Task: estimate the r2SCAN+U result for Li2Fe3VO8 (R-3m).
Answer: formation energy -1.95 eV per atom

Task: estimate the r2SCAN+rVV10 result for Al2Si2O5(OH)4 (Cc).
Answer: formation energy -2.46 eV per atom
In the lab, it shows a formation enthalpy of -964.4 kcal/mol, or -2.46 eV/atom (dickite, 298 K, solution calorimetry).

Task: estimate the r2SCAN result for alumina (Pbcn).
Answer: formation energy -3.21 eV per atom
In experiments on Al2O3 (phase not stated), the formation enthalpy is -400 kcal/mol (thermodynamic measurements).

Task: estimate the r2SCAN result for lanthanum tin germanide (La3Sn2Ge2) (Immm).
Answer: formation energy -0.81 eV per atom

Task: estimate the r2SCAN+rVV10 result for Cs2SeCl4 (I4/mmm).
Answer: formation energy -1.54 eV per atom

Q: What does r2SCAN+rVV10 give for rubidium strontium vanadium sulfide (RbSrVS4) (P2_1/m)?
A: The formation energy is -1.59 eV per atom.

Task: estimate the r2SCAN result for Hf4AlSn intermetallic (I422).
Answer: formation energy -0.35 eV per atom

Task: estimate the r2SCAN+U result for calcium copper arsenate hydroxide (P2_12_12_1).
Answer: formation energy -1.85 eV per atom

Task: estimate the r2SCAN result for hafnium copper arsenide (HfCuAs2) (P4/nmm).
Answer: formation energy -0.55 eV per atom

Task: estimate the r2SCAN result for Zr4IrCu intermetallic (I422).
Answer: formation energy -0.43 eV per atom

Task: estimate the r2SCAN result for La2YNi (Cmcm).
Answer: formation energy -0.12 eV per atom

Q: What does r2SCAN give for Ti3Cu4In2 intermetallic (P-3m1)?
A: The formation energy is -0.16 eV per atom.

Q: What does r2SCAN+rVV10 give for La5BiSb4 (Immm)?
A: The formation energy is -1.48 eV per atom.

Q: What does r2SCAN give for titanium vanadium arsenide (Ti3V2As3) (P6_3/mcm)?
A: The formation energy is -0.81 eV per atom.

Task: estimate the r2SCAN result for MgRh2Bi2 intermetallic (Pmmn).
Answer: formation energy -0.26 eV per atom

Task: estimate the r2SCAN result for BaZrZn4 (P6/mmm).
Answer: formation energy -0.31 eV per atom

Q: What does r2SCAN give for SrCa2Pd3Pt6 intermetallic (R-3m)?
A: The formation energy is -0.79 eV per atom.

Q: What does r2SCAN give for RuSbAs (P2_1/c)?
A: The formation energy is -0.35 eV per atom.

Task: estimate the r2SCAN result for V2Mn3Al intermetallic (Cmmm).
Answer: formation energy -0.31 eV per atom

Task: estimate the r2SCAN result for Ti6FeSn2 intermetallic (P-62m).
Answer: formation energy -0.28 eV per atom

Q: What does r2SCAN give for Ti3Fe2Pd (P4/mmm)?
A: The formation energy is -0.34 eV per atom.

Q: What does r2SCAN+rVV10 give for C2H10AlN (P2_1/c)?
A: The formation energy is -0.16 eV per atom.

Task: estimate the r2SCAN result for Fr2Pb2Ge2O7 (P-3m1).
Answer: formation energy -1.73 eV per atom

Task: estimate the r2SCAN result for MgPd14Bi intermetallic (P4/mmm).
Answer: formation energy -0.19 eV per atom